Computed values

* gas-phase ligand exchange Cu(P(CH3)3)(acac) + AlCl3 → Cu(P(CH3)3)Cl + Al(acac)Cl2, acac: acetylacetonate: transition-state theory with Eckart tunneling on ωB97M-V//ωB97X-D3(BJ) (remark: not checked against measurements; in ωB97M-V at 300 °C it's limited by collisions, so only an upper bound; a lower saddle may exist; overstated, as the saddle lies below the reactants) log10(k∞/cm³ molecule⁻¹ s⁻¹) at 100 °C -9.6, log10(k∞/cm³ molecule⁻¹ s⁻¹) at 200 °C -9.6, log10(k∞/cm³ molecule⁻¹ s⁻¹) at 300 °C -9.5, log10(k∞/cm³ molecule⁻¹ s⁻¹) at 400 °C -9.5
* conversion of S(O)2(OH)(OOH) and SiH(SiH3)(OSiH3)2 to H2SO4 and SiH(OSiH3)3 in an aqueous medium, un-ionized molecules at 1 M in pure water, without explicit solvation: ωB97M-V/SMD//B3LYP-D4 (remark: checked against only a few measurements) Gibbs free energy of reaction at 25 °C -574.6 kJ mol⁻¹, electronic energy of reaction -582.2 kJ mol⁻¹
* amorphous In-Ga-Zn oxide (In:Ga:Zn = 1:1:4), Zn atom (bonded to 4 O at 1.92 to 2.05 Å), defect-free, quenched sample 6: HSE06 on r²SCAN geometries (remark: such values missed their lab check; a learned potential made the glass) ⁶⁷Zn quadrupole coupling constant (C_Q) 20.7 MHz
* Rh1 Si1 (Pnma, No. 62), cobalt diffusion via vacancies, substitutional on the Rh site, paired with a Rh vacancy, b < a < c setting: optB86b-vdW on r²SCAN geometries magnetic moment of the cobalt atom in the minimum-energy configuration 0.33 Bohr magnetons
* alpha-Al2O3, C_Al–C_O complex, charge 0, spin 1/2, about C1 symmetry, nucleus: O with 1 C at 1.36 Å and 3 Al at 1.93 to 2.23 Å, 2.36 Å from the atom with the most spin: r²SCAN on HSE06 geometries (remark: in a test radical the isotropic part was over 25% off the all-electron value) Fermi contact hyperfine coupling a_iso of ¹⁷O -16.4 MHz, electron–nuclear dipolar coupling constant T for ¹⁷O (A∥ = A_iso + 2T) -5.23 MHz
* α-quartz SiO2(0001) with 9.7 geminal silanols per nm², band of the bend of OH bonded to Hf and Si (one mode per cell) at the reacting site after the step O-H* + HfCl4 → O-HfCl3* + HCl, 1.4 nm² cell: PBEsol (remark: such values missed their lab check in r2SCAN+rVV10; the product may have lower forms) harmonic wavenumber 1173 1/cm
* gaseous NiCl2(tmeda), name: dichloro(tetramethylethylenediamine)nickel: G0W0@ωB97X-D3(BJ)//ωB97X-D3(BJ) (remark: not checked against measurements) BE of occupied level 19 (levels counted from the highest, degeneracies grouped) 13.3 eV, BE of occupied level 20 (levels counted from the highest, degeneracies grouped) 13.3 eV, BE of occupied level 21 (levels counted from the highest, degeneracies grouped) 13.6 eV, BE of occupied level 22 (levels counted from the highest, degeneracies grouped) 13.7 eV, BE of occupied level 23 (levels counted from the highest, degeneracies grouped) 13.7 eV, BE of occupied level 24 (levels counted from the highest, degeneracies grouped) 13.8 eV
* reactant complex of the gas-phase reaction Al(CH3CH(CH3)O)(CH3)2 + Si(OH)3(Si(OH)3) → Al(CH3CH(CH3)O)(Si(OH)3)(CH3) + Si(OH)3(CH3), singlet; second reactant: a molecular model of an oxygen vacancy, which is an Si-Si bond; surface modeled: silica: PW6B95-D3(BJ)//ωB97X-D3(BJ) (remark: not checked against measurements) H − H(separated reactants) at 298 K -117.1 kJ mol⁻¹
* Ge on Si's site near the interface of SiO2 on Si0.75Ge0.25(001) strained to Si, 2.2 Å deep in the a-SiO2 layer measured from interface 1, bonded to 4 O: HISS (remark: one site in one model; shallow levels aren't counted) q (E_VBM ≤ EF ≤ E_CBM, Si0.75Ge0.25) 0.00 e
* Zn2SnO4 (P4122) doped to 3.1×10²¹ cm⁻³ with Sb on the Sn sublattice (25% of sites), non-SOC calculation, ordered array of neutral impurities, host at its undoped r2SCAN lattice constants: r2SCAN (remark: not checked against measurements) Fermi energy measured from the bottom of the conduction band for rigid filling of the undoped host bands with as many electrons 1.912 eV, Fermi-level density of states N(EF) for the same number of electrons in rigid host bands 3.6e+21 per eV per cm³
* zinc-blende GaAs, Ga_As–V_As complex, charge 0, spin 1/2, about C1 symmetry, nucleus: As with 4 Ga at 2.45 to 2.47 Å, 4.21 Å from the atom with the most spin: DD-PBE0 on HSE06 geometries (remark: the sign means little, as η is near 1) ⁷⁵As nuclear quadrupole coupling constant 14.7 MHz
* (-111)-oriented monoclinic HfO2 after surface hydroxylation (2.3 × 10¹⁴ terminal and 2.3 × 10¹⁴ bridging OH groups/cm²), N atom (in C8H20N2OTa; bonded to 2 C and Ta) of the adsorbed product of the step O-Ta(NtBu)(NEt2)2* + H2O → O-Ta(NtBu)(NEt2)(OH)* + HNEt2 (earlier: Ta(NtBu)(NEt2)3 binds at O-H and loses NEt2 as HNEt2), adsorbed at an areal density of 0.76/nm²: PBEsol ΔSCF on r²SCAN+rVV10 geometries (remark: not checked against measurements; the product may have lower forms) N 1s CLS vs. N bonded to 2 C and Ta in the free Ta(NtBu)(NEt2)3 molecule 0.35 eV
* diamond (C), O_C–V_C complex, charge +1, spin 1/2, about Cs symmetry, nucleus: C with 4 C at 1.54 to 1.56 Å, 4.4 Å from the atom with the most spin: HSE06 (remark: may be spin-contaminated) ¹³C hyperfine A-tensor eigenvalue closest to zero -16.6 MHz, principal ¹³C hyperfine coupling constant of intermediate magnitude -16.8 MHz, largest-magnitude principal value of the ¹³C hyperfine tensor -27.1 MHz, core contribution to A_iso(¹³C) 3.63 MHz
* rutile TiO2 (P42/mnm), Mn on Ti's site, charge +1, spin 2, about C1 symmetry, nucleus: Ti with 6 O at 1.81 to 2.19 Å, 3.82 Å from the atom with the most spin, mean of 2 alike: r²SCAN on HSE06 geometries (remark: not checked against measurements; a lower, rearranged state exists; the sign means little, as η is near 1) CQ(⁴⁷Ti) 21.4 MHz
* non-crystalline SrTiO3, reaction Ti-O + HCl → Ti-Cl + H-O of one molecule with one Ti-O bond, one site chosen for a low-lying TS, bond length 1.8 Å, attacked Ti neighbors: 5 O, leaving O neighbors: 2 Ti + 1 Sr, angles to the bond: 95°, 143°: PBE0-D3(BJ) on r²SCAN+rVV10 geometries (remark: a learned potential made the glass) calculated E_LUMO − E_HOMO at Γ for the starting cell without the molecule 5.50 eV
* reaction Si2H6* + Br* → SiH3SiH2* + HBr* on Sc/Si-terminated ScSi(010) (axes c < a < b): harmonic transition-state theory on optB88-vdW//rev-vdW-DF2 (remark: the same calculation in rev-vdW-DF2 missed its lab check on barriers; no saddle, and the path may rise further) 200 °C forward rate constant per site at unit coverages, log10(k/s⁻¹) -18.1, 300 °C forward rate constant per site at unit coverages, log10(k/s⁻¹) -12.3, 400 °C forward rate constant per site at unit coverages, log10(k/s⁻¹) -8.2, log10 of the site-normalized backward rate constant in s⁻¹ at unit coverages, 300 °C 7.3
* wurtzite GaN (P63mc), Fe on Ga's site next to a vacancy of Ga, net spin 3 μB at charge +1 and 2 μB at charge 0: HISS (remark: the spin is unsure; may be a broken-symmetry spin state; the carrier's state changes on the way, so the curve is extrapolated; the carrier changes its orbital on the way; such barriers missed their lab check, and real ones can be far lower) Marcus barrier height for electron trapping at the defect with charge +1 1.78 eV
* Si0.5Ge0.5(100) with every Si–Ge dimer saturated by OH (on Si) and H (on Ge), adjacent dimers in a row oppositely oriented, Cl atom (bonded to Si of the surface) of reacted Cl2 (split into Cl (on Ge) and Cl (on Si)), adsorbed at an areal density of 0.82/nm²: r²SCAN+rVV10 (remark: one random arrangement of the alloy; other products may be lower) interatomic distance of the Cl-Si bond (adsorbate to substrate) 2.08 Å, Δz above the uppermost heavy atom of the adsorbate-free surface -0.1 Å
* rutile MgF2 (P42/mnm), O on F's site: HSE06 (remark: the carriers may be the host's own; a charge may not be stable; the host's gap may be too narrow; not checked against measurements) ε(3+/1+) − Ev 0.32 eV, Ec − ε(3+/1+) 9.15 eV
* amorphous In-Ga-Zn oxide (In:Ga:Zn = 1:1:2), In atom (bonded to 4 O; to 5 O without the defect; 3.94 Å from the defect) at an O vacancy with one H 2.2 Å away (charge -1; as H on metal; the missing O was bonded to 2 Ga and 1 Zn; the metals nearest to the vacant site are Ga at 1.6 Å, Zn at 1.7 Å, Ga at 2.7 Å, Zn at 3.1 Å and Zn at 3.2 Å): r2SCAN (remark: not checked against measurements; a learned potential made the glass; metals trap two of the electrons, and in HSE06 such forms are almost never as stable as charge +1; includes a lasting rearrangement of the glass; without the cell's charged background, about 0.2 eV higher per unit of positive charge; with the core hole its sign may differ) In 1s BE shift (initial state only) vs. mean In BE of the defect-free film 0.13 eV, initial-state In 1s core-level binding energy shift relative to the same atom in the defect-free structure -0.03 eV
* rutile TiO2 with 3 Ti replaced by Ta and 1 by Li in a supercell of 16 formula units, lowest in energy of the arrangements tried, relaxed to σij = 0, Cm space group, indexed on the ideal rutile cell with a ≤ b: r²SCAN+rVV10 (remark: this method missed its lab check; the rutile cell can't hold a distortion that may lower it; functionals disagree on how polar it is; the cell is polar, so this may be a frozen ferroelectric's response; undoped rutile TiO2 comes out much too soft) soft-mode frequency (E ∥ a) 48 1/cm, soft-mode frequency ωs in the b direction 48 1/cm, c-axis soft-mode frequency 61 1/cm, fractional soft-mode contribution to ε_ion along a 0.19, relative weight of the soft mode in the phonon part of the permittivity (E ∥ b) 0.19, proportion of the ionic dielectric response along c arising from the soft phonon 0.52
* In–P bond oxidation in In(OH)2(H2O)-PH2 (InP cluster model) by aqueous Br2, 3 additional explicit water molecules, 1 M etchant, stepwise oxidation: ωB97M-V/C-PCM//B3LYP-D4 (remark: this method missed its lab check; the change with temperature is unreliable; rough, as its top isn't a saddle; the metal has fewer neighbors than in many solids, so may react far more easily than its film; the metal may hold too few waters; ωB97M-V's barriers on metals are below measured ones) log10 of the Eyring rate constant per bond (s⁻¹) at 80 °C and 1 M etchant 10.8
* the transition state for diffusion of B into the Ni/Si-terminated NiSi(010) surface, axes b < a < c, 1.7 B atoms/nm², between its most stable site up to 2.15 Å deep and that 2.15 to 4.3 Å deep: rev-vdW-DF2 (remark: the saddle leads to a state with a displaced host atom) maximum host-atom displacement 1.05 Å, host deformation energy 1.63 eV
* TaN (P-6m2), Ar trapped at a vacancy of N, Ar next to 6 Ta and 8 N, including the vacancy's formation, Ar taken from Ar gas, removed N referred to the pure element: RPBE on rescaled r²SCAN geometries (remark: not checked against measurements) E_sol (no ZPE) 14.06 eV, solution energy with zero-point vibrational energy (ZPVE) evaluated at the r2SCAN level 14.13 eV